Crystal	Case	Method	E_b ((V_O-V_O)⁻² from V_O⁻¹ + V_O⁻¹, positive means attraction) [eV]	E_b ((V_O-V_O)⁻³ from V_O⁻² + V_O⁻¹, positive means attraction) [eV]
monoclinic HfO2	nearest-neighbor V_O–V_O pair	HSE06	0.50	0.53